Simulation summary

Within DFT (PBEsol), L10 PtZn (remark: not checked against measurements) is found to have an e-ph coupling constant of 0.149, a λ_tr (∥ a) of 0.142, a c-axis transport electron–phonon coupling constant of 0.170 and a logarithmic average phonon frequency ω_log of 12.1 meV.